DFT results

rhombohedral Ni2AuSn4 (R-3m, #166) was studied in r²SCAN (remark: not checked against measurements), where its SF, summed over both spins equals 23.6 Å⁻², its ⟨vF⟩ equals 8.94 ×10⁵ m/s and its N(EF) equals 0.361 states/(eV atom).